Simulation summary

compound	space group	theory	remark	formation energy [eV per atom]
V2ZrHfGe2	I4mm	r2SCAN+SOC	-	-0.71
MoSc2O6	I-42m	HSE06 hybrid DFT	-	-2.88
Ga3Rh2Ru	P4/mmm	DFT-LDA	-	-0.62
Ti3NbC2N2	Pmm2	DFT-LDA	doubtful: it includes the strain energy of another functional's geometry	-1.08